{"formula": "V2FeB2", "sg": "P4/mbm", "xc": "DFT-r2SCAN", "magnetic moment per atom [μB per atom]": 0.00}
{"formula": "rhombohedral barium arsenate (Ba3(AsO4)2)", "sg": "R-3m", "xc": "DD-RSH-CAM with spin-orbit coupling", "theoretical DD-RSH-CAM minimum direct gap minus fundamental gap [eV]": 0.21}
{"formula": "monoclinic Cu2MoO4", "sg": "C2/c", "case": "ISPIN = 1", "xc": "r²SCANh", "theoretical bandgap [eV]": 2.33}
{"formula": "monoclinic Sr2DyMoO6", "sg": "P21/c", "xc": "DFT-HSE06", "remark": "4f levels left out", "theoretical bandgap [eV]": 1.18}
{"formula": "rhombohedral CdGaSbS", "sg": "R3m", "xc": "r²SCAN+rVV10", "bulk modulus K [GPa]": 58}
{"formula": "GaAl26P27", "sg": "F-43m", "xc": "B3LYP", "theoretical bandgap [eV]": 2.99}
{"formula": "orthorhombic Ni2RhB(010) surface", "sg": "Cmcm", "xc": "DFT-r2SCAN", "r²SCAN adsorption energy of O [eV]": 0.12, "r²SCAN adsorption energy of C [eV]": 1.98, "difference in adsorption energies (C minus O) at the r²SCAN level [eV]": 1.858}
{"formula": "BaSn3O4", "sg": "P-62c", "case": "interstitial Mn", "xc": "r²SCAN, against HSE06's band edges", "donor ionisation energy (E_C − E_D) [eV]": 0.80, "E_A − E_V [eV]": 2.35, "depth ΔE of the deepest defect level from the closer of E_c and E_v [eV]": 0.94}